First-principles data

When the (001) surface of Rh8Sn (I4/mmm) (7.7 Å film) is calculated with HSEsol, the theoretical band gap is 0.0 eV. We ran r2SCAN+rVV10 on the (100) facet of YAgSe₂ (P4̄2₁m, tetragonal) (film 13.2 angstroms in thickness) and found that its ionization potential is 6.1 eV. We ran GGA-PBEsol on FeCo₄Ni₂ (Cm, monoclinic) and found that its volume is 10 Å³ per atom. When Au₉CuAg₂ (Cmmm, orthorhombic) is calculated with GGA-PBEsol, the bulk modulus is 164 GPa.